Within transition-state theory on rev-vdW-DF2//r2SCAN+rVV10 (no better than guessing on published processes), the initial uptake of MoCl5 after the inhibitor acetylacetone (enol) (100 Pa; a layer with a one-molecule gap in each cell wherever it stays) on uncovered Mo(110) compared with a SiOCH surrogate, methylated amorphous SiO2 carrying 2.8 Si-bound CH3 and 1.4 OH per nm² (precursor partial pressure 10 Pa) (remark: this method missed its lab check on sticking probabilities; first steps on ideal surfaces, not a film's selectivity; one patch of a glass that a learned potential made; the limits are for a further step that takes 1 s or no time; the slab may have a lower form; this approach missed its lab check on selectivity; uptake on Mo(110) may be too high) is found to have a lower bound on log10(r_uptake on Mo(110) / r_uptake on SiOCH) at 550 °C of 1.3 and an upper end of the range of log10(rate on Mo(110) / rate on SiOCH) for uptake at 550 °C of 4.4.